Ru2Ge (P6_3/mmc), at 4.5 gigapascals by DFT-r2SCAN → electronic DOS in a window of about ±0.2 eV centered on the Fermi energy 0.936 states/eV per atom, spin polarization near the Fermi level -50.96 %, maximum spin magnetic moment on a single atom 1.133 Bohr magnetons
GaAl2 (I4/mmm), at 7.5 GPa by WC → electronic DOS in a window of about ±0.2 eV centered on the Fermi energy 0.364 states/eV per atom
YLa (P3m1), applied [1-100]–[11-20] shear of +0.75% by DFT-r2SCAN → electronic DOS in a window of about ±0.2 eV centered on the Fermi energy 1.494 states/eV per atom, energy difference ΔE with respect to the unstrained lattice 0.088 meV/atom, τ 0.110 GPa
Pd2Pt (P-3m1), in the unit cell of PtNi2 by AM05 → electronic DOS in a window of about ±0.2 eV centered on the Fermi energy 1.401 states/eV per atom, mean carrier speed at the Fermi energy 4.070 10⁵ m/s